Calculated properties

r2SCAN predicts that Mo4AlRuN2 (P-6m2) has a lattice constant a of 2.825 Å, a lattice constant c of 14.59 Å, a density of 8.886 g/cm³, a mean distance to the nearest neighbour of 2.308 Å, a shortest distance from N to its first shell of neighbours of 2.144 Å and a longest distance from N to its first shell of neighbours of 2.187 Å.
PBEsol gives TiTaIrRu5 (Pmm2) a formation energy of -0.28 eV/atom.